Relaxed structures from a DFT study of these cases:
- an O vacancy with 2 N in place of 2 O beside it near the interface of amorphous La2O3 on amorphous SiO2
- an O vacancy near the interface of amorphous La2O3 on amorphous SiO2

They can include metastable forms and reference structures, such as a clean host or a free molecule. Learned potentials proposed many of the starting structures, and made any amorphous part.

A periodic cell (La36N2O121Si35, charge +3, net moment 1 μB), relaxed in r2SCAN:
194
Lattice="11 0 0 0 11 0 0 0 26.0342" pbc="T T T"
O 4.711 5.848 0.29
O 0.899 8.222 0.328
O 5.807 8.201 0.253
La 1.344 0.889 0.37
O 7.429 10.947 0.573
O 2.776 3.394 0.706
O 9.981 0.513 0.821
La 8.726 3.039 0.759
La 10.298 6.473 0.849
O 0.189 3.399 0.922
O 2.988 10.435 1.022
La 2.765 7.157 1.339
O 6.057 3.261 1.505
O 8.708 5.009 2.218
La 7.295 9.059 2.307
O 5.358 10.712 2.373
O 0.906 6.156 2.519
O 9.496 8.269 2.534
La 6.257 5.357 2.667
O 1.397 1.109 2.945
O 8.619 2.16 2.927
La 2.237 4.022 3.046
O 3.9 5.686 3.174
La 10.125 0.208 3.291
O 2.614 8.385 3.337
La 6.452 1.57 3.375
La 3.165 10.607 3.353
O 6.305 7.561 3.854
La 0.11 7.624 4.216
O 7.957 10.419 4.178
La 9.338 4.088 4.305
O 6.823 4.045 4.461
O 3.438 2.853 4.7
O 0.767 4.271 4.922
La 3.973 7.327 4.943
O 10.264 1.86 5.021
O 0.16 9.871 4.99
La 1.51 1.821 5.565
O 6.247 1.416 5.719
O 9.285 6.518 5.676
La 7.595 8.373 5.794
O 3.051 10.722 5.802
O 1.68 7.511 6.131
La 5.245 3.577 6.185
La 8.541 1.022 6.337
O 5.353 8.394 6.565
O 3.945 5.643 6.694
La 1.616 5.252 6.855
La 1.363 9.713 6.998
O 7.597 10.243 7.357
La 5.053 10.708 7.414
O 1.676 2.861 7.643
O 8.835 3.11 7.588
O 10.543 0.171 7.863
O 6.466 4.904 8.004
La 8.818 5.653 7.952
O 5.116 2.093 8.254
O 7.763 7.638 8.347
La 5.288 6.907 8.425
O 0.089 5.231 8.613
O 2.858 10.837 8.653
La 10.634 2.508 9.008
La 9.088 9.71 9.129
La 7.074 2.957 9.278
La 3.125 2.232 9.416
O 5.192 9.398 9.54
O 8.806 1.286 9.996
O 8.5 4.678 10.291
O 10.825 8.164 10.431
N 3.295 6.701 10.515
La 0.911 5.868 10.636
O 1.139 3.388 10.675
La 3.071 9.796 10.695
N 4.502 7.071 10.884
O 2.69 0.934 11.244
O 8.399 9.735 11.348
O 6.52 2.397 11.546
O 4.037 3.6 11.461
La 6.295 8.685 11.5
La 8.406 0.984 12.211
Si 5.303 3.091 12.342
O 5.093 10.505 12.299
La 8.151 5.125 12.394
La 10.211 8.633 12.59
La 1.905 2.465 12.668
O 10.521 6.101 12.797
O 10.922 1.255 12.905
La 4.043 5.932 12.929
O 1.665 9.352 12.866
O 5.875 4.444 13.055
O 1.792 4.94 13.203
O 8.09 7.525 13.207
O 8.872 3.15 13.31
O 4.653 1.994 13.393
Si 4.819 0.373 13.628
O 5.635 7.55 13.743
Si 0.475 5.489 13.971
O 9.43 10.511 13.974
Si 2.107 9.957 14.294
O 3.378 10.978 14.255
Si 10.576 0.573 14.351
Si 7.069 7.619 14.493
O 6.126 0.217 14.604
Si 9.458 3.258 14.812
O 10.713 4.314 14.791
O 0.901 6.686 15.009
O 0.908 10.853 14.968
O 10.016 1.812 15.295
O 2.547 8.722 15.255
O 3.491 6.226 15.448
O 7.27 8.969 15.372
O 7.446 6.354 15.465
O 8.232 3.866 15.697
Si 2.208 7.252 15.786
Si 6.692 10.386 15.896
O 5.625 4.666 16.173
Si 7.234 4.994 16.322
Si 4.226 5.314 16.647
O 7.8 0.26 16.702
O 5.434 10.133 16.879
O 3.099 4.213 16.989
O 2.088 7.291 17.388
O 0.962 2.805 17.726
O 7.618 5.089 17.901
O 4.474 6.338 17.871
Si 8.267 1.06 18.035
O 9.876 1.255 18.095
O 7.55 2.512 18.177
Si 2.354 3.459 18.216
Si 3.338 7.37 18.439
Si 5.194 9.814 18.443
O 3.921 8.847 18.562
O 3.398 2.328 18.688
Si 10.74 2.464 18.744
O 9.751 3.747 18.899
Si 8.133 3.874 18.86
O 6.539 9.101 19.046
O 4.857 0.18 19.246
O 7.864 0.29 19.386
O 1.915 4.484 19.403
Si 3.787 1.238 19.81
O 2.85 6.881 19.87
Si 7.602 9.848 20.023
O 0.374 2.09 20.195
O 2.458 0.454 20.297
O 9.04 9.14 20.283
O 7.603 4.059 20.382
Si 2.495 5.465 20.547
O 4.439 2.087 21.042
O 3.855 4.748 21.044
Si 1.113 0.939 21.07
O 0.346 8.145 21.221
O 0.057 10.738 21.191
Si 10.269 9.347 21.34
O 6.793 10.057 21.408
Si 4.419 3.485 21.847
O 1.515 5.872 21.786
Si 7.457 3.832 21.967
Si 1.358 7.432 22.266
O 2.89 8.039 22.29
O 5.885 3.851 22.394
O 1.638 1.52 22.497
O 8.031 2.384 22.463
O 8.141 5.034 22.804
O 9.582 9.355 22.8
Si 6.324 10.042 22.913
O 3.514 3.322 23.196
O 4.779 9.636 23.205
Si 3.871 8.316 23.52
O 6.428 0.517 23.589
Si 2.453 2.178 23.723
Si 7.592 1.652 23.848
O 0.825 7.748 23.765
O 7.191 8.979 23.768
O 4.855 7.109 23.953
Si 8.774 8.695 23.998
O 9.02 7.12 24.169
Si 8.319 5.653 24.283
O 8.858 0.885 24.537
O 1.333 2.972 24.632
O 0.937 10.345 24.726
O 3.35 1.308 24.762
O 7.015 2.696 24.916
O 3.018 8.659 24.876
Si 1.312 8.828 24.928
O 6.876 5.911 25.04
O 9.232 4.839 25.296
Si 5.591 6.861 25.401
O 9.172 9.352 25.428
La 4.919 3.576 25.592
O 1.429 5.522 25.855
Si 8.864 10.903 25.865
Si 1.39 3.94 25.994
La 4.896 10.548 26.001

A periodic cell (La36N2O121Si35, charge +3, net moment 1 μB), relaxed in r2SCAN:
194
Lattice="11 0 0 0 11 0 0 0 26.0342" pbc="T T T"
Si 1.192 3.963 0.026
La 4.885 10.499 0.034
O 4.661 5.881 0.33
O 5.911 8.186 0.282
La 1.323 0.864 0.388
O 0.957 8.169 0.44
La 8.732 3.006 0.671
O 2.662 3.647 0.712
O 7.387 10.937 0.654
O 9.963 0.471 0.812
La 10.112 6.603 0.77
O 0.081 3.286 1.003
O 3.02 10.535 1.087
La 2.599 6.724 1.511
O 5.457 3.171 1.712
O 8.607 5.09 2.031
La 7.198 9.029 2.394
O 5.356 10.552 2.48
O 0.501 6.033 2.6
O 9.506 8.595 2.743
O 8.602 2.178 2.784
La 6.3 5.3 2.831
O 1.507 1.156 2.929
La 2.986 3.362 3.064
La 10.067 0.165 3.251
O 2.535 8.168 3.328
La 6.402 1.545 3.395
O 3.926 5.516 3.38
La 3.106 10.477 3.449
La 10.1 4.111 3.771
O 6.338 7.524 3.955
La 0.216 7.706 4.192
O 7.976 10.582 4.314
O 6.64 3.893 4.53
O 4.031 1.959 4.584
O 1.386 3.718 4.717
O 10.237 1.907 4.94
O 0.576 10.105 4.907
La 4.025 7.386 5.115
O 10.193 5.697 5.499
O 5.98 1.245 5.748
La 1.324 1.575 5.69
La 7.627 8.684 5.921
O 3.413 9.881 5.859
O 1.718 7.465 6.125
La 8.519 1.259 6.331
La 5.256 3.648 6.333
La 1.464 5.159 6.61
O 3.852 5.556 6.779
O 5.587 8.203 6.845
La 1.442 9.548 7.038
O 7.562 10.466 7.482
O 10.594 0.494 7.585
O 1.707 2.872 7.586
O 8.802 3.181 7.605
O 9.106 8.039 7.559
La 5.021 10.566 7.551
La 8.948 5.675 7.735
O 6.524 5.034 7.997
O 5.216 2.167 8.298
O 0.116 5.229 8.532
O 2.824 10.869 8.536
La 4.995 6.8 8.699
La 10.675 2.709 9.029
La 9.387 9.967 9.063
La 7.137 3.102 9.349
La 3.154 2.228 9.386
O 4.982 9.102 9.617
O 8.97 1.405 10.007
O 8.739 4.71 10.175
O 0.28 8.892 10.371
O 1.268 3.524 10.63
La 1.03 5.848 10.593
N 3.116 6.897 10.636
La 2.696 9.73 10.739
N 6.128 6.555 10.961
O 2.551 0.984 11.171
O 8.458 9.805 11.251
O 4.149 3.617 11.38
O 6.535 2.288 11.534
La 6.324 8.833 11.547
La 8.532 1.119 12.205
La 8.109 5.367 12.235
Si 5.361 3.065 12.322
O 4.841 10.459 12.345
La 10.263 8.806 12.558
La 1.996 2.544 12.665
La 4.242 5.977 12.733
O 10.608 6.269 12.651
O 0.015 1.391 12.988
O 1.577 9.533 13.001
O 5.951 4.376 13.067
O 1.867 5.068 13.086
O 8.833 3.311 13.232
O 4.601 2.01 13.338
O 8.16 7.676 13.274
Si 4.723 0.394 13.641
O 5.661 7.634 13.745
Si 0.533 5.616 13.839
O 9.481 10.628 13.952
O 3.295 0.148 14.376
Si 10.594 0.706 14.413
Si 2.057 10.091 14.434
Si 7.089 7.72 14.516
O 6.059 0.243 14.577
O 10.743 4.436 14.633
Si 9.449 3.419 14.718
O 0.938 6.792 14.908
O 0.856 10.964 15.137
O 9.959 1.969 15.266
O 2.562 8.823 15.314
O 3.509 6.277 15.384
O 7.252 9.064 15.409
O 7.42 6.473 15.516
O 8.278 4.02 15.677
Si 2.236 7.308 15.731
Si 6.656 10.478 15.896
O 5.627 4.719 16.146
Si 7.228 5.083 16.319
O 7.791 0.367 16.64
Si 4.22 5.366 16.598
O 5.435 10.258 16.929
O 3.098 4.258 16.965
O 2.075 7.29 17.337
O 0.918 2.902 17.726
O 4.457 6.38 17.84
O 7.569 5.14 17.915
Si 8.249 1.125 17.997
O 9.855 1.332 18.079
O 7.511 2.562 18.157
Si 2.333 3.523 18.194
Si 3.313 7.408 18.398
O 3.882 8.894 18.505
Si 5.149 9.876 18.469
O 3.337 2.358 18.679
Si 10.7 2.545 18.743
O 9.691 3.809 18.931
Si 8.071 3.917 18.864
O 6.47 9.147 19.113
O 4.782 0.216 19.306
O 7.846 0.313 19.325
O 1.915 4.546 19.39
Si 3.705 1.288 19.827
O 2.823 6.95 19.844
Si 7.564 9.915 20.038
O 0.322 2.161 20.2
O 2.378 0.508 20.327
O 8.986 9.187 20.343
O 7.508 4.035 20.389
Si 2.465 5.542 20.533
Si 1.036 1.009 21.091
O 4.322 2.156 21.067
O 3.82 4.839 21.07
O 10.972 10.815 21.223
O 0.318 8.219 21.299
Si 10.223 9.405 21.39
O 6.785 10.212 21.43
O 1.459 5.919 21.762
Si 4.321 3.551 21.873
Si 7.361 3.833 21.976
Si 1.32 7.456 22.318
O 2.863 8.025 22.337
O 5.796 3.855 22.441
O 1.541 1.583 22.533
O 7.934 2.401 22.53
O 8.055 5.054 22.777
O 9.561 9.396 22.863
Si 6.263 10.094 22.912
O 3.384 3.42 23.212
O 4.731 9.645 23.176
Si 3.858 8.32 23.548
O 6.316 0.541 23.655
Si 2.344 2.262 23.756
O 0.827 7.718 23.847
O 7.139 9.026 23.752
Si 7.487 1.661 23.905
O 4.864 7.133 23.991
Si 8.706 8.711 24.007
O 8.924 7.129 24.163
Si 8.253 5.642 24.261
O 8.752 0.88 24.591
O 1.205 3.004 24.693
O 3.265 1.424 24.803
O 0.921 10.28 24.819
O 3.041 8.668 24.924
O 6.915 2.688 25
Si 1.344 8.774 25.03
O 6.823 5.852 25.06
O 9.217 4.833 25.229
Si 5.582 6.863 25.448
O 9.092 9.317 25.471
La 4.809 3.607 25.591
O 1.079 5.535 25.887
Si 8.8 10.875 25.911

A periodic cell (La36N2O121Si35, charge +3, net moment 1 μB), relaxed in r2SCAN:
194
Lattice="11 0 0 0 11 0 0 0 26.0342" pbc="T T T"
Si 1.323 3.909 0.085
O 4.673 5.897 0.324
O 5.865 8.215 0.265
La 1.304 0.841 0.409
O 0.79 8.206 0.366
O 7.356 0.021 0.518
La 10.261 6.347 0.625
La 8.537 3.031 0.718
O 9.91 0.512 0.813
O 2.726 3.387 0.783
O 0.043 3.488 1.001
O 3.007 10.444 1.053
O 5.914 3.322 1.415
La 2.658 7.053 1.424
O 8.631 5.149 2.013
La 7.212 9.235 2.359
O 5.37 10.738 2.433
La 6.279 5.53 2.598
O 0.564 6.132 2.552
O 1.344 1.046 2.815
O 8.614 2.298 2.888
La 3.273 3.675 3.126
O 3.888 5.923 3.118
O 9.416 8.827 3.126
La 10.095 0.26 3.295
O 2.477 8.357 3.341
La 3.14 10.622 3.409
La 6.402 1.707 3.514
La 10.309 4.148 3.661
O 6.36 7.677 3.853
O 5.651 4.042 4.141
La 0.249 7.784 4.177
O 7.84 10.752 4.36
O 3.781 1.878 4.525
O 1.589 3.884 4.684
O 10.422 2.064 4.954
La 4.048 7.514 5.021
O 0.574 10.223 5.009
O 10.255 5.67 5.503
La 1.559 1.681 5.571
O 6.658 2.019 5.821
La 7.752 8.732 5.765
O 3.521 9.929 5.87
O 1.722 7.518 6.105
La 8.698 1.286 6.328
La 5.103 3.572 6.333
La 1.496 5.244 6.646
O 3.876 5.707 6.728
O 5.716 8.211 6.746
La 1.516 9.623 7.026
O 7.667 10.453 7.447
O 9.138 8.008 7.527
O 1.937 2.908 7.568
La 5.159 10.519 7.604
La 9.031 5.656 7.689
O 10.768 0.401 7.801
O 9.039 3.213 7.761
O 6.54 4.951 7.842
O 5.235 2.035 8.358
La 5.132 6.745 8.457
O 0.149 5.208 8.629
O 2.941 10.818 8.637
La 10.85 2.532 9.005
La 9.394 9.879 9.013
La 7.203 3.058 9.252
La 3.234 2.146 9.429
O 5.204 9.171 9.524
O 9.005 1.424 10.043
O 8.299 5.047 10.23
O 0.41 8.738 10.438
La 1.12 5.765 10.634
N 3.416 6.647 10.633
O 1.28 3.463 10.71
La 2.728 9.697 10.736
N 4.666 6.909 10.957
O 2.552 0.875 11.228
O 8.483 9.715 11.226
O 6.57 2.335 11.486
O 4.094 3.543 11.45
La 6.292 8.752 11.511
La 8.501 1.014 12.17
Si 5.382 3.047 12.306
O 4.998 10.466 12.31
La 8.176 5.244 12.375
La 10.305 8.728 12.534
La 2.006 2.451 12.704
O 10.622 6.182 12.689
O 10.978 1.342 12.946
O 5.957 4.391 13.029
La 4.137 5.879 13.019
O 1.657 9.431 13.014
O 8.865 3.202 13.245
O 1.823 4.936 13.241
O 8.162 7.609 13.233
O 4.707 1.972 13.37
Si 4.831 0.354 13.637
O 5.692 7.557 13.749
Si 0.488 5.546 13.929
O 9.532 10.53 13.957
O 3.41 0.033 14.351
Si 10.613 0.649 14.379
Si 2.116 10.046 14.429
Si 7.125 7.653 14.503
O 6.165 0.181 14.57
O 10.626 4.432 14.739
Si 9.417 3.317 14.759
O 0.899 6.753 14.968
O 0.946 0.001 15.067
O 9.977 1.883 15.279
O 7.478 6.36 15.442
O 2.51 8.804 15.399
O 7.287 8.971 15.432
O 3.463 6.286 15.478
O 8.171 3.864 15.655
Si 2.169 7.297 15.817
Si 6.687 10.393 15.908
O 5.578 4.73 16.126
Si 7.201 5.008 16.288
O 7.789 0.263 16.717
Si 4.183 5.341 16.662
O 5.395 10.185 16.859
O 3.067 4.218 16.981
O 2.025 7.256 17.42
O 0.881 2.863 17.736
O 7.559 5.09 17.871
O 4.424 6.329 17.913
Si 8.224 1.069 18.054
O 9.83 1.276 18.127
O 7.49 2.514 18.158
Si 2.288 3.495 18.214
Si 5.13 9.841 18.416
Si 3.287 7.377 18.457
O 3.866 8.858 18.509
O 3.296 2.341 18.706
Si 10.677 2.5 18.77
Si 8.046 3.88 18.849
O 9.663 3.763 18.941
O 6.481 9.126 19.006
O 4.759 0.19 19.236
O 7.801 0.306 19.406
O 1.86 4.551 19.377
Si 3.691 1.241 19.82
O 2.817 6.927 19.906
Si 7.526 9.852 20.019
O 0.325 2.131 20.216
O 2.369 0.461 20.332
O 7.449 4.061 20.345
O 8.964 9.149 20.3
Si 2.431 5.501 20.551
O 3.775 4.755 21.046
Si 1.026 0.963 21.104
O 4.343 2.087 21.053
O 10.951 10.775 21.205
O 0.287 8.181 21.254
Si 10.192 9.367 21.36
O 6.674 10.01 21.383
O 1.437 5.89 21.782
Si 4.308 3.484 21.857
Si 7.338 3.844 21.933
Si 1.283 7.441 22.297
O 2.814 8.044 22.336
O 7.958 2.416 22.428
O 5.777 3.834 22.412
O 1.528 1.532 22.544
O 8.005 5.091 22.718
O 9.509 9.35 22.822
Si 6.237 10.027 22.899
O 3.379 3.347 23.192
O 4.694 9.648 23.244
O 6.381 0.51 23.534
Si 3.796 8.32 23.566
O 7.11 8.963 23.747
Si 7.528 1.654 23.802
Si 2.356 2.186 23.768
O 0.746 7.71 23.806
O 4.808 7.13 23.981
Si 8.685 8.691 24.008
Si 8.216 5.633 24.22
O 8.925 7.109 24.191
O 8.803 0.906 24.5
O 1.26 2.943 24.743
O 0.881 10.311 24.742
O 3.304 1.327 24.768
O 6.909 2.683 24.86
O 2.942 8.62 24.927
O 6.793 5.868 25.02
Si 1.242 8.796 24.971
O 9.159 4.751 25.143
Si 5.561 6.89 25.424
O 9.074 9.359 25.437
La 4.86 3.645 25.502
Si 8.801 10.931 25.837
O 1.381 5.484 25.871
La 4.868 10.59 26.015

A periodic cell (La36N2O121Si35, charge +3, net moment 1 μB), relaxed in r2SCAN:
194
Lattice="11 0 0 0 11 0 0 0 26.0342" pbc="T T T"
La 4.813 10.549 0.003
O 5.807 8.212 0.276
La 1.276 0.843 0.388
O 4.707 5.862 0.356
O 0.841 8.113 0.374
O 7.342 10.978 0.542
La 8.604 2.99 0.736
O 2.752 3.277 0.667
La 10.407 6.172 0.69
O 9.897 0.515 0.822
O 0.117 3.506 0.85
O 2.926 10.413 1.09
La 2.767 7.111 1.402
O 6.003 3.303 1.503
O 8.704 5.07 2.099
La 7.203 9.174 2.368
O 5.309 10.72 2.432
O 0.882 6.09 2.523
La 6.283 5.405 2.72
O 1.326 1.206 2.846
O 8.538 2.168 2.866
La 2.459 3.834 3.034
O 9.446 8.754 3.061
La 10.037 0.223 3.309
O 3.95 5.675 3.291
O 2.59 8.363 3.319
La 6.342 1.636 3.448
La 3.041 10.671 3.433
O 6.332 7.642 3.853
La 0.263 7.737 4.112
La 9.541 4.124 4.158
O 7.832 10.649 4.339
O 3.591 2.467 4.521
O 6.817 4.085 4.497
O 0.98 3.947 4.814
O 0.631 10.195 4.883
O 10.153 1.911 5.03
La 4.039 7.498 5.009
La 1.351 1.773 5.599
O 9.975 5.954 5.611
O 6.165 1.53 5.805
La 7.719 8.657 5.806
O 3.468 10.054 5.806
O 1.696 7.563 6.078
La 5.159 3.633 6.166
La 8.395 1.264 6.374
La 1.392 5.306 6.686
O 3.793 5.666 6.694
O 5.63 8.266 6.707
La 1.477 9.69 6.97
O 7.582 10.425 7.459
La 5.106 10.648 7.475
O 1.746 2.963 7.572
O 10.7 0.467 7.715
O 8.841 3.273 7.671
O 9.033 8.073 7.682
La 8.913 5.774 7.83
O 6.477 5.123 7.953
O 5.17 2.273 8.3
La 4.986 6.812 8.444
O 2.879 10.925 8.554
O 0.075 5.231 8.657
La 10.704 2.599 8.95
La 9.386 9.949 9.038
La 7.087 3.196 9.312
La 3.156 2.227 9.371
O 5.073 9.233 9.514
O 8.904 1.461 10.002
O 8.329 5.067 10.304
O 0.353 8.89 10.392
N 3.338 6.649 10.634
O 1.222 3.435 10.679
La 1.076 5.717 10.669
La 2.722 9.753 10.667
N 4.581 6.947 10.942
O 2.609 0.913 11.2
O 8.441 9.753 11.226
La 6.248 8.776 11.448
O 6.511 2.348 11.501
O 4.051 3.584 11.467
La 8.441 1.028 12.152
Si 5.334 3.072 12.323
O 5.053 10.51 12.316
La 8.166 5.271 12.453
La 10.295 8.77 12.503
La 1.988 2.435 12.689
O 10.625 6.216 12.711
O 10.956 1.322 12.904
O 5.927 4.414 13.036
La 4.107 5.906 13.01
O 1.678 9.412 12.977
O 8.857 3.195 13.244
O 1.803 4.924 13.233
O 8.181 7.631 13.227
O 4.668 1.998 13.392
Si 4.833 0.379 13.646
O 5.707 7.556 13.711
Si 0.486 5.554 13.941
O 9.497 10.54 13.944
O 3.408 0.021 14.331
Si 10.597 0.644 14.346
Si 2.117 10.031 14.397
Si 7.129 7.67 14.481
O 6.151 0.227 14.603
O 10.608 4.442 14.735
Si 9.417 3.311 14.754
O 0.919 6.731 14.999
O 0.934 10.984 15.018
O 9.995 1.883 15.263
O 7.483 6.366 15.421
O 2.503 8.804 15.388
O 7.283 8.987 15.407
O 3.489 6.301 15.485
O 8.172 3.864 15.648
Si 2.186 7.299 15.831
Si 6.681 10.398 15.909
O 5.6 4.732 16.138
Si 7.22 5.018 16.287
O 7.777 0.257 16.736
Si 4.204 5.344 16.663
O 5.394 10.135 16.853
O 3.083 4.223 16.965
O 2.054 7.266 17.435
O 0.932 2.82 17.714
O 7.602 5.091 17.866
O 4.447 6.32 17.922
Si 8.243 1.06 18.065
O 9.852 1.258 18.102
O 7.522 2.511 18.178
Si 2.324 3.48 18.197
Si 5.162 9.816 18.418
Si 3.311 7.361 18.48
O 3.897 8.839 18.56
O 3.361 2.35 18.685
Si 10.715 2.473 18.739
Si 8.103 3.881 18.841
O 9.721 3.753 18.896
O 6.521 9.116 19.003
O 4.819 0.186 19.209
O 7.846 0.294 19.424
O 1.878 4.522 19.366
Si 3.739 1.228 19.782
O 2.84 6.885 19.921
Si 7.556 9.839 20.028
O 2.406 0.431 20.24
O 0.352 2.093 20.189
O 8.985 9.12 20.312
O 7.553 4.069 20.354
Si 2.443 5.458 20.556
Si 1.074 0.912 21.042
O 4.384 2.046 21.036
O 3.768 4.697 21.069
O 0 10.726 21.169
O 0.302 8.136 21.261
Si 10.22 9.334 21.363
O 6.697 9.996 21.389
O 1.449 5.85 21.787
Si 4.362 3.437 21.852
Si 7.399 3.841 21.937
Si 1.303 7.401 22.302
O 2.833 8.007 22.343
O 5.829 3.831 22.366
O 1.621 1.452 22.474
O 7.992 2.407 22.453
O 8.043 5.084 22.747
O 9.548 9.343 22.831
Si 6.265 10.008 22.909
O 3.492 3.241 23.219
O 4.724 9.608 23.246
O 6.392 0.497 23.537
Si 3.816 8.29 23.57
Si 2.427 2.084 23.718
Si 7.536 1.642 23.816
O 0.769 7.674 23.81
O 7.145 8.946 23.752
O 4.809 7.089 24.003
Si 8.724 8.678 24.019
Si 8.251 5.636 24.246
O 8.975 7.1 24.204
O 8.801 0.888 24.524
O 1.296 2.881 24.614
O 3.295 1.191 24.752
O 0.852 10.259 24.782
O 6.926 2.668 24.886
O 2.959 8.617 24.928
O 6.828 5.883 25.044
Si 1.251 8.75 24.983
O 9.173 4.738 25.174
Si 5.573 6.867 25.442
O 9.088 9.349 25.451
La 4.902 3.619 25.584
O 1.532 5.446 25.767
Si 8.787 10.908 25.857
Si 1.399 3.869 25.95

A periodic cell (La36N2O121Si35, charge +3, net moment 1 μB), relaxed in r2SCAN:
194
Lattice="11 0 0 0 11 0 0 0 26.0342" pbc="T T T"
O 4.703 5.853 0.311
O 0.889 8.111 0.298
O 5.797 8.201 0.276
La 1.314 0.807 0.357
O 7.391 10.912 0.541
O 2.791 3.249 0.643
La 8.669 2.967 0.742
La 10.45 6.194 0.695
O 9.941 0.504 0.814
O 0.165 3.476 0.863
O 2.975 10.355 1.05
La 2.808 7.186 1.361
O 6.047 3.321 1.503
O 8.765 5.039 2.117
La 7.239 9.166 2.414
O 5.338 10.761 2.431
O 0.965 6.147 2.486
La 6.367 5.413 2.674
O 1.362 1.124 2.845
O 9.499 8.735 2.845
O 8.544 2.126 2.888
La 2.496 3.894 2.989
O 4.024 5.691 3.228
La 10.073 0.173 3.312
La 6.328 1.687 3.427
O 2.671 8.377 3.355
La 3.086 10.663 3.387
O 6.358 7.619 3.928
La 0.228 7.741 4.109
La 9.56 4.066 4.192
O 3.72 2.59 4.432
O 7.856 10.535 4.412
O 6.869 4.122 4.491
O 1.012 3.965 4.762
O 0.484 10.031 4.876
La 4.045 7.327 4.964
O 10.203 1.851 5.076
La 1.462 1.776 5.572
O 9.972 5.923 5.61
O 6.18 1.509 5.811
O 3.101 10.853 5.916
La 7.526 8.664 5.951
La 5.223 3.673 6.146
O 1.736 7.562 6.056
La 8.442 1.138 6.386
O 3.802 5.59 6.633
La 1.332 5.317 6.665
O 5.374 8.373 6.745
La 1.422 9.636 7.034
La 4.952 10.934 7.349
O 1.674 2.957 7.594
O 8.7 3.175 7.607
O 7.395 10.448 7.623
O 8.914 8.044 7.729
La 8.762 5.719 7.789
O 10.665 0.288 7.872
O 6.314 5.086 8.065
O 5.015 2.243 8.311
O 10.909 5.199 8.492
La 4.754 6.817 8.543
O 3.229 9.766 8.621
La 10.636 2.605 8.978
La 9.271 9.874 9.163
La 7.06 3.105 9.326
La 3.174 3.117 9.427
N 2.998 5.762 9.928
O 8.847 1.443 10.053
O 8.616 4.795 10.202
La 0.629 5.952 10.517
N 6.528 6.687 10.577
O 0.172 8.586 10.55
O 0.995 3.605 10.672
O 2.542 1.267 10.787
La 2.661 9.917 10.831
O 4.226 8.013 11.087
O 8.424 9.841 11.403
O 4.079 3.707 11.633
O 6.6 2.628 11.658
La 6.29 8.851 11.852
O 4.97 10.762 12.193
La 8.49 1.139 12.253
La 8.082 5.279 12.317
La 1.898 2.592 12.548
Si 5.375 3.249 12.509
La 4.031 6.1 12.476
La 10.205 8.773 12.701
O 10.466 6.237 12.775
O 0.029 1.305 12.973
O 1.804 5.13 13.044
O 1.57 9.53 13.027
O 5.865 4.647 13.16
O 8.95 3.305 13.28
O 8.069 7.643 13.299
O 4.737 2.126 13.525
Si 4.811 0.495 13.618
O 5.612 7.638 13.81
Si 0.506 5.632 13.879
O 9.481 10.635 14.058
O 3.369 0.12 14.262
Si 10.639 0.688 14.442
Si 2.113 10.088 14.436
O 6.149 0.149 14.506
Si 7.043 7.654 14.584
O 10.813 4.438 14.742
Si 9.53 3.411 14.782
O 0.949 6.85 14.889
O 0.935 10.978 15.149
O 10.061 1.966 15.302
O 3.511 6.239 15.328
O 2.635 8.822 15.306
O 7.416 6.405 15.54
O 7.277 8.997 15.465
O 8.301 3.967 15.693
Si 2.279 7.303 15.708
Si 6.683 10.432 15.889
O 5.64 4.627 16.142
Si 7.227 5.011 16.334
Si 4.226 5.309 16.525
O 7.783 0.331 16.667
O 5.4 10.238 16.848
O 3.094 4.21 16.891
O 2.11 7.266 17.311
O 0.951 2.819 17.692
O 4.485 6.322 17.767
O 7.59 5.099 17.917
Si 8.26 1.083 18.025
O 9.868 1.274 18.077
Si 2.366 3.462 18.133
O 7.536 2.526 18.176
Si 3.361 7.346 18.361
Si 5.179 9.829 18.396
O 3.931 8.83 18.477
O 3.398 2.316 18.609
Si 10.735 2.486 18.719
O 9.74 3.765 18.888
Si 8.12 3.884 18.859
O 6.537 9.113 18.97
O 4.832 0.163 19.242
O 1.957 4.484 19.332
O 7.862 0.283 19.363
Si 3.749 1.232 19.752
O 2.902 6.867 19.809
Si 7.59 9.832 19.98
O 2.409 0.447 20.21
O 0.359 2.108 20.175
O 9.024 9.118 20.252
O 7.582 4.047 20.379
Si 2.511 5.461 20.489
Si 1.083 0.926 21.019
O 4.376 2.075 21
O 3.836 4.736 21.06
O 0.008 10.741 21.147
O 0.363 8.159 21.186
Si 10.254 9.332 21.308
O 6.77 9.997 21.365
O 1.496 5.864 21.7
Si 4.381 3.45 21.837
Si 7.422 3.822 21.958
Si 1.358 7.409 22.22
O 2.898 7.994 22.273
O 5.851 3.794 22.388
O 1.637 1.453 22.455
O 8.03 2.396 22.474
O 8.056 5.066 22.772
O 9.583 9.301 22.777
Si 6.322 9.994 22.879
O 3.495 3.254 23.197
O 4.778 9.597 23.196
O 6.435 0.475 23.534
Si 3.87 8.278 23.51
Si 2.449 2.08 23.696
O 0.82 7.679 23.729
O 7.193 8.932 23.735
Si 7.573 1.622 23.829
O 4.864 7.085 23.964
Si 8.775 8.659 23.987
O 9.021 7.082 24.195
Si 8.285 5.628 24.262
O 8.839 0.872 24.533
O 1.314 2.857 24.609
O 3.333 1.187 24.72
O 0.901 10.26 24.725
O 6.958 2.633 24.911
O 3.003 8.613 24.859
Si 1.297 8.747 24.906
O 6.868 5.89 25.07
O 9.202 4.731 25.198
Si 5.59 6.862 25.422
O 9.162 9.335 25.408
La 4.93 3.612 25.56
O 1.554 5.426 25.762
Si 1.43 3.849 25.942
Si 8.836 10.874 25.854
La 4.872 10.538 26
